Calculated properties

[PBEsol] Ge2Ni6Si in P-62m, (10-10) facet, film thickness 5.6 Å: E_surf = 2.0 J/m2
[PBEsol] chalcopyrite cadmium silicon arsenide in I-42d: cell volume per atom = 24 Å³/atom
[PBEsol+D3] CsO3Br in R3m, (11-20) surface, 9.7 Å film: conduction band minimum below the vacuum level = 1.6 eV
[PBEsol] heazlewoodite-type trinickel diselenide, (0001) facet, film thickness 14.2 Å: E_surf = 1.4 J/m2
[PBEsol] CrMoW in P3m1, (11-20) facet, film thickness 4.3 Å (remark: doubtful): average DOS within approximately ±0.2 eV of the Fermi level = 1.235 states/eV per atom
[MS-PBEl] Au5O2Rb7 in Immm, point defect N_O, 1-in-4 replacement (remark: doubtful: it includes the strain energy of another functional's geometry): substitution energy = 4.0 eV
[PBEsol] ordered In0.5Al0.5As in P3m1, (11-20) facet, film thickness 12.4 Å: conduction band minimum below the vacuum level = 4.0 eV
[r2SCAN] Ba4CuIrZn2 in P-6m2: cell volume per atom = 37 Å³/atom
[HSE06] BaAl in R-3m, Ga substituting for Al, 1 in 14 (remark: doubtful): computed maximum gap around the Fermi energy = 0.306 eV, computed energy gap between occupied and unoccupied states = 0.306 eV
[r2SCAN+SOC] SZr3 in I-4, (110) facet, film thickness 15.2 Å: average DOS within approximately ±0.2 eV of the Fermi level = 0.828 states/eV per atom
[r2SCAN] Co4Fe4Ni5 in I4/m, neutral point defect V_Ni (next to 4 Fe and 8 Ni), supercell size: 26 atoms: mean outward displacement of first-shell atoms from the defect site = -0.015 Å, maximum atomic displacement in the host lattice = 0.111 Å
[HSE06] CdF6Fr2K in I4/m, point defect Br_F (site 1 of 2), 1-in-18 replacement (remark: doubtful: it includes the strain energy of another functional's geometry): substitution energy = 1.9 eV
[HISS] BaYNO in Pca21, (100) surface, 7.1 Å film: computed E_gap = 2.1 eV
[r2SCAN] AlPt4Sc2Si in Amm2, (010) facet, film thickness 3.5 Å (remark: doubtful): average DOS within approximately ±0.2 eV of the Fermi level = 0.517 states/eV per atom
[MACE-MPA-0 (machine-learned potential)] Zn2Al7 in P-31m, Cd substituting for Zn, 1 in 6: substitution energy = 0.4 eV
[LDA] Cl6CsSnY in P312: computed minimum direct band gap = 3.797 eV
[HSE06] YAgOSe in R-3m, (11-20) surface, 9.9 Å film: valence band maximum below the vacuum level = 5.5 eV
[PET-OMat-S (machine-learned potential)] N5Ti2VZr2 in I4mm: cell volume per atom = 11 Å³/atom
[r2SCAN] AgBiSTe in P4/nmm, (100) facet, film thickness 7.0 Å: E_surf = 0.3 J/m2
[WC] AgCd2GaO4 in I-42m, point defect Cl_O, 1-in-16 replacement: average DOS within approximately ±0.4 eV of the Fermi level = 0.052 states/eV per atom
[HSE06] ordered GeS0.4Se0.2Te0.4 in P1: computed energy gap between occupied and unoccupied states = 0.060 eV
[r2SCAN+D3(BJ)] bismuth selenoiodide in P21/m, freestanding sheet, 1-layer-thick film: computed E_gap = 1.9 eV [observed: bulk BiSeI (Pnma): optical gap = 1.28 eV (optical absorption)]
[r2SCAN] Al6Au3Co in P3m1, (11-20) facet, film thickness 4.2 Å: mean nearest-neighbour (NN) spacing = 2.497 Å, slab thickness between the outermost nuclei = 2.337 Å, minimum interatomic distance = 2.359 Å
[HISS+SOC] AuNa2O2Rb in Pnnm, (010) facet, film thickness 10.1 Å: conduction band minimum below the vacuum level = 0.7 eV
[r2SCAN+SOC] AuMg2Y in Cmcm, (001) facet, film thickness 12.0 Å: E_vac − EF = 3.2 eV
[r2SCAN] Cl6Cs2PbPd in Fm-3m, point defect Pt_Pd, 1-in-4 replacement: average DOS within approximately ±0.4 eV of the Fermi level = 0.366 states/eV per atom
[PBEsol] CoPdPtV in I-4m2, neutral point defect Vac_Co, 32 atoms per supercell, pure elements as reference (remark: doubtful): defect formation energy = 1.5 eV
[r2SCAN] Al6Ge5 in R-3c, point defect Sn_Ge (6-fold site), 1-in-20 replacement: a-axis lattice constant = 11.48 Å, c = 11.70 Å, average distance from the impurity site to the 6 nearest atoms = 2.741 Å, volume change per atom = 1.235 %
[HSEsol] dicalcium cuprate in Immm, point defect Mg_Cu, 1-in-5 replacement: average DOS within approximately ±0.4 eV of the Fermi level = 0.059 states/eV per atom
[LDA] CaMnOS in Cmc21, (100) facet, film thickness 9.4 Å (remark: not the ground state; doubtful: it includes the strain energy of another functional's geometry): E_surf = 1.0 J/m2
[WC] V9W in P21/m, (010) facet, film thickness 8.4 Å: E_vac − EF = 4.5 eV
[r2SCAN] CaNiGa6 in P4/mmm, Al substituting for Ga (9-fold site), 1 in 24: average DOS within approximately ±0.4 eV of the Fermi level = 0.258 states/eV per atom